Calculations on the reaction Si* + TaCl5(g) → [1 Ta in Si's place, with 1 Cl adsorbed]* + SiCl4(g) at a top Si atom (originally bonded to 4 O) on amorphous SiO2 with 1.4 free OH per nm² (1.45 nm² cell) with RPBE//r2SCAN+rVV10 (remark: not checked against measurements; one patch of a glass that a learned potential made; the site is in a strained three-membered ring; the surface is metastable, as it has a lower form) yield an energy change of the conversion reaction of 0.04 eV.
Calculations on kotulskite (PdTe) (r2SCAN structure) with DFT-r2SCAN yield a mean Fermi velocity vF of 7.27 ×10⁵ m/s.
With HSE06 on r2SCAN geometries (VASP), we obtain for Be_Ga at the (111) intrinsic stacking fault in Ga1 P1 in F-43m, No. 216 (charge -1) (remark: not checked against measurements; uncertain by about 0.005 eV from the potential step across the fault) a dopant segregation energy at the site closest to the fault plane, taken from the side of the polar fault with the lower dopant energy, negative values meaning segregation is favored of 0.039 eV and a dopant segregation energy at the most favorable site near the fault, taken from the side of the polar fault with the lower dopant energy, negative values meaning segregation is favored of 0.002 eV.
With r2SCAN-D4//ωB97X-D3(BJ), we obtain for the gas-phase dissociative electron attachment e⁻ + GaMeI2 → GaI2⁻ + CH3 (remark: not checked against measurements) a thermodynamic threshold energy at 0 K of -0.30 eV.